{"formula": "CrB-type CaSi", "sg": "Cmcm", "xc": "DFT (r2SCAN)", "300 K resistivity of 8-nm-wide square nanowires calculated with the r²SCAN functional [μΩ cm]": 42.2, "phonon-limited mass resistivity at 300 K [μΩ cm g/cm³]": 88.0}
{"formula": "SbNF8", "sg": "P1", "xc": "hybrid DFT (HSE06)", "computed band gap E_g [eV]": 4.5}